First-principles data

MgZnO$_{2}$ in Pmn2$_{1}$, (100)-oriented surface, 5.0 Å slab / PBE+D3(BJ) (remark: doubtful: it includes the strain energy of another functional's geometry) / E$_{surf}$: 1.58 J/m^2
YAlN$_{2}$ in R-3m, (11-20)-oriented surface, 9.6 Å slab / BLYP (remark: doubtful: it includes the strain energy of another functional's geometry) / E$_{surf}$: 1.02 J/m^2
RuIr in P4/mmm, (110)-oriented surface, 5.7 Å slab / PBEsol / E$_{surf}$: 3.55 J/m^2
TaMoC$_{2}$ in P-6m2, (11-20)-oriented surface, 5.9 Å slab / PBEsol / E$_{surf}$: 3.32 J/m^2
Hf$_{3}$CoPd$_{2}$Ge$_{3}$ in Amm2, (010)-oriented surface, 5.9 Å slab / PBE / E$_{surf}$: 1.98 J/m^2
BaNi2As2 in C2/m, (001) surface, 3.9 Å film / optB88-vdW / E$_{surf}$: 0.77 J/m^2
AlNO4 in P21, (100) surface, 3.9 Å film / PBEsol / E$_{surf}$: 0.24 J/m^2
Fe$_{2}$CoNi in P4/mmm, (110)-oriented surface, 6.1 Å slab / LDA / E$_{surf}$: 2.50 J/m^2
ZrTa$_{2}$ in I4/mmm, (100)-oriented surface, 5.0 Å slab / EAM (force field) / E$_{surf}$: 2.10 J/m^2
Ni$_{2}$CuAl$_{3}$ in Cmmm, (010)-oriented surface, 12.3 Å slab / MACE-MPA-0 (machine-learned potential) / E$_{surf}$: 1.46 J/m^2
InAlN$_{2}$ in P3m1, (11-20)-oriented surface, 6.6 Å slab / PET-MAD-S 1.6+D3(BJ) (machine-learned potential) / E$_{surf}$: 1.77 J/m^2
gold (Au) in Fm-3m, (001)-oriented surface, 10.2 Å slab / SevenNet-0 (machine-learned potential) / E$_{surf}$: 0.91 J/m^2; vs observed: Au (fcc, Fm-3m): mean surface energy 1.4 J/m² (solid surface tension)
Pt$_{2}$Al$_{3}$ in P-3m1, (10-10)-oriented surface, 7.3 Å slab / PBE (remark: doubtful: it includes the strain energy of another functional's geometry) / E$_{surf}$: 1.79 J/m^2
TaWMo in Fmm2, (010)-oriented surface, 11.5 Å slab / PET-OMat-S (machine-learned potential) / E$_{surf}$: 2.80 J/m^2
WC-type NbN in P-6m2, (11-20) surface, 4.4 Å film / r2SCAN (remark: doubtful: it includes the strain energy of another functional's geometry) / E$_{surf}$: 3.21 J/m^2
IrMn in P4/mmm, (110)-oriented surface, 3.7 Å slab / LDA / E$_{surf}$: 3.67 J/m^2